Simulation summary

Ac₂SeSBr₂ [P4̄m2], +1.5% isotropic strain within the (001) plane by HSE12 -> calculated Eg 4.17 eV
Ba₂CrNbSO₅ [I4mm] by AM05 (remark: not the ground state) -> magnetic moment 0.30 Bohr magnetons per atom
Nb₄TiMo [P3̄m1] by DFT-PBEsol -> electronic density of states near the Fermi level (within about 0.2 eV) 1.308 states/eV per atom, Drude plasma energy ħω_p averaged over directions 6.381 eV, basal-plane Drude plasma energy ħω_p 6.399 eV, unscreened plasma frequency along c 6.345 eV, bulk resistivity × MFP, directional mean 5.757 10⁻¹⁶ Ω m², ρλ perpendicular to the c-axis 5.799 10⁻¹⁶ Ω m²
antiperovskite Ca3SnO [Pm-3m] by vdW-DF2 -> minimum optical phonon frequency ω_min at the Γ point (imaginary modes negative) 103.1 1/cm
Al6PAs5 [C222], +0.75% biaxial strain in the (001) plane by GFN1-xTB (tight binding) -> volume per atom 21.7 Å^3/atom
AuMg₃Zn₂ [Amm2] by LAK -> electronic density of states near the Fermi level (within about 0.4 eV) 0.222 states/eV per atom
CsNbBr₆ [R3̄m], keeping the CsNbCl₆ lattice by DFT-HSE06 -> calculated Eg 2.04 eV
InGa₂Al₃As₄Sb₂ [Cm], +3% axial strain in the [100] direction by HISS -> calculated Eg 1.07 eV
Hf₄IrAu [P4/mmm] by DFT-PBEsol -> bulk modulus 159 GPa
V₃MoSe₂Te₆ [P3m1] by DFT (LDA) -> calculated Eg 0.00 eV
La₂CoNiO₆ [R3̄] by DFT-PBEsol (remark: doubtful; without LO-TO splitting) -> ω_max(Γ) 564 1/cm
CoFeB2 [Amm2] by DFT-PBEsol (remark: without LO-TO splitting) -> ω_max(Γ) 700 1/cm
Ni₃Zn₃Ga [R3̄m] by HISS -> calculated Eg 0.00 eV
Sc₂GaN₃ [P3̄m1] by DFT-PBEsol -> bulk modulus 217 GPa
PbSi₈C [R3m] by PET-OMat-S (machine-learned potential) -> minimum optical phonon frequency ω_min at the Γ point (imaginary modes negative) 41.20 1/cm
VCdBr₄ [C2/m] by HSE06+D3(BJ) -> electron effective mass m* 0.33 mₑ